Simulation summary

At the WC level, sulfur at the nitrogen position (SN) in monoclinic In$_{5}$N$_{2}$As$_{3}$ (Cm, no. 8) (1 in every 6 substituted) (remark: doubtful: it includes the strain energy of another functional's geometry) shows an energy of substitution of -1.28 eV.
At the vdW-DF-C09 level, Cl substituting for Te (site 5 of 7) in MgCd5ZnTe7 (R3m) (1 in 21) (remark: doubtful: it includes the strain energy of another functional's geometry) shows an energy of substitution of -0.11 eV.